DFT results

With r2SCAN+U shifted to the HSE06 gap, we obtain for Ba3VO5 (space group No. 130) a theoretical absorption onset energy minus bandgap of 0.98 eV, an E_onset (direct absorption, α = 10/μm) of 5.78 eV, an absorption coefficient at 589 nm from direct transitions of 0.00 per μm and an ideal solar conversion efficiency of a 0.5 micron thick PV cell without phonon-assisted absorption of 2.3 %.